InGa7Se6S2 [No. 156], uniaxially strained by +1% along [11-20]; MACE-MPA-0+D3(BJ) (machine-learned potential) (remark: without LO-TO splitting); highest-frequency Γ mode without LO–TO splitting 306 cm⁻¹